{"compound": "GaIn₃As₂Sb₂", "space_group": "Pmm2", "system": "Pb_In (site 2 of 2), 1 in 12", "method": "r2SCAN meta-GGA", "a-axis length [Å]": 4.392, "lattice constant b [Å]": 8.903, "cell parameter along the c axis [Å]": 6.263, "average distance from the dopant site to its 4 nearest neighbors [Å]": 2.868, "ΔV_atom/V_atom [%]": 1.301}
{"compound": "Sn₃GeS₄Se₄", "system": "V_Se⁰ (site 1 of 4) in a sheet, 36-atom cell", "method": "HSE06 hybrid DFT", "ionisation energy [eV]": 6.07}
{"compound": "HgK₂GeSe₄", "space_group": "I-42m", "system": "(1 0 0) face, 11.9 Å film", "method": "DFT (PBEsol)", "specific surface energy [J/m^2]": 0.22}
{"compound": "AlScO₃ perovskite", "space_group": "Pnma", "system": "Fe_Al, 1 in 8", "method": "DFT-LDA", "M_tot per cell [Bohr magnetons]": 5, "maximum spin magnetic moment on a single atom [Bohr magnetons]": 4.077}